PbZrO4 (lead zirconium oxide) in I4_1/a, #88 was studied in HSE06, where its theoretical band gap equals 3.0 eV.